First-principles data

The (101̄0) face of Au₅CuSn₆ (P3̄m1) (7.5-Å-thick slab) was studied in vdW-DF-C09, where its near-Fermi-level density of states (DOS, window half-width ≈ 0.2 eV) equals 0.553 states/eV per atom.

Within DFT (r2SCAN), the (010) face of Pt₄GeSi (C2/m) (6.0-Å-thick slab) is found to have a near-Fermi-level density of states (DOS, window half-width ≈ 0.2 eV) of 0.318 states/eV per atom.

Within DFT-PBE, Zr substituting for Ta in Ta (Im-3m) (1 in 32) is found to have a near-Fermi-level density of states (DOS, window half-width ≈ 0.4 eV) of 1.317 states/eV per atom.

Within vdW-DF-cx, the (010) face of TaVO₅ (P2₁/m) (9.3-Å-thick slab) is found to have a calculated minimum vertical band gap of 1.096 eV.

Within DFT-PBE, the neutral point defect Bᵢ in Nb₃CN₂ (P6̄m2) (vs. pure elements, 24 atoms/cell) is found to have an energy of formation of -1.24 eV.

SnPbTe2 (P4/mmm) was studied in DFT-PBE, where its density ρ equals 7.053 g/cm³, its average nearest-neighbour interatomic distance equals 3.246 Å, its average bond length from Sn to its 6 closest atoms equals 3.246 Å and its average bond length from Pb to its 6 closest atoms equals 3.246 Å.

The (110) surface of VCoSi (F-43m) (5.7 Å film) was studied in DFT-PBE, where its surface energy σ equals 2.67 J/m2.

Within DFT-PBEsol, the (010) surface of Sr2PdO3 (Immm) (4.0 Å film) is found to have an electron affinity of 2.77 eV.

Within optB88-vdW, a sheet of HfZrN₂Cl₂ (R3m) (layer count 3) (remark: doubtful) is found to have an ionisation energy of 6.80 eV.

Sc3InN4 (Pm-3m) was studied in DFT (r2SCAN), where its Debye characteristic temperature from elastic data equals 748.6 K.

Within DFT (LDA), the (101̄0) face of PdNi (R3̄m) (6.1-Å-thick slab) is found to have a net magnetic moment μ of 0.55 Bohr magnetons per atom.

Within DFT (r2SCAN), the (112̄0) face of SnGe₄STe₄ (R3m) (8.4-Å-thick slab) is found to have an electron affinity of 3.98 eV.

Within DFT-PBE, CoPdNi₆Ge₄Si₄ (Cm) is found to have an E_f of -0.40 eV per atom.

Within hybrid DFT (HSE06), P substituting for S (next to 3 Hf) in HfZrS4 (P-3m1) (under +1.5% of biaxial strain in the (0001) plane, 1 in 16) is found to have a calculated largest spacing between adjacent energy levels near the Fermi level of 0.876 eV and a calculated energy gap between occupied and unoccupied states of 0.000 eV.

Within PW91, InGaNAs (R3m) (remark: doubtful: it includes the strain energy of another functional's geometry) is found to have an E_f of 0.20 eV per atom.

Within r2SCAN+rVV10, MgPt2Al (P21) (remark: doubtful: it includes the strain energy of another functional's geometry) is found to have an E_f of -0.93 eV per atom.